{"formula": "Al vacancy near the SiO2/Al0.25Ga0.75N interface, polar faces of Al0.25Ga0.75N", "case": "3.9 Å into the Al0.25Ga0.75N from interface 2, the N face, (000-1), of Al0.25Ga0.75N against SiO2, at a site bonded to 4 N", "xc": "DFT-r2SCAN", "remark": "one site in one model; the defect moves or rebonds away from this site; not converged with the cell's size; the same calculation in HSE06 missed its lab check", "energy of the +3/0 transition level relative to the valence-band edge of Al0.25Ga0.75N [eV]": 0.32}
{"formula": "near-interface V_N–F defect in the Al2O3/Al0.25Ga0.75N(0001) stack", "case": "4.0 Å into the Al0.25Ga0.75N from interface 1, the Ga face, (0001), of Al0.25Ga0.75N against Al2O3", "xc": "DFT-HSE06", "remark": "one site in one model; a metastable level; this method missed its lab check", "energy of the +2/+1 transition level relative to the valence-band edge of Al0.25Ga0.75N [eV]": 2.78, "energy of the +1/0 transition level relative to the valence-band edge of Al0.25Ga0.75N [eV]": 2.22}
{"formula": "Ga vacancy near the interface of Si3N4 on the polar faces of Al0.25Ga0.75N", "case": "3.2 Å into the Al0.25Ga0.75N from interface 1, the metal face, (0001), of Al0.25Ga0.75N against Si3N4, at a site bonded to 4 N", "xc": "TASK", "remark": "one site in one model; a metastable level in HSE06; the defect moves or rebonds away from this site; includes a wider rearrangement of the stack; the same calculation in HSE06 missed its lab check", "energy of the +3/+2 transition level relative to the valence-band edge of Al0.25Ga0.75N [eV]": 0.63}